Computed values

| formula | space group | functional | result |
|---|---|---|---|
| C8H6BCl2N | P-1 | r²SCAN + SOC | VB spin splitting 0.00 meV; valence-band spin-splitting coefficient α 0.00 eV Å; conduction-band spin splitting 0.00 meV; spin-splitting parameter α of the conduction band 0.00 eV Å |
| Tl₂US₂Br₄ | C2/m | r²SCAN+rVV10 shifted to the HSE06 gap | long-wavelength index of refraction 2.26; clamped-ion dielectric permittivity ε(∞) 5.13; refractive index n (λ = 589 nm) 2.42; static electronic birefringence 0.212; birefringence at 589 nm 0.240; direct absorption onset at α = 1 μm⁻¹ 2.72 eV |
| Cs6H2BrF3 | C2/m | HSE06 | theoretical minimum direct energy gap 4.44 eV; theoretical band-gap energy (incl. SOC) 4.36 eV |
| CoGeTe | Pbca | r²SCAN | K_0 111 GPa |